Compound  Symmetry  System  Theory  Remark  Magnetic moment per atom [μ_B/atom]
CaLaCo4P4(101) surface  P4/mmm, tetragonal  14.2 Å film  r²SCAN  -  0.17
TlFeBr4  Pnna, orthorhombic  -  GGA-PBEsol  not the ground state  0.83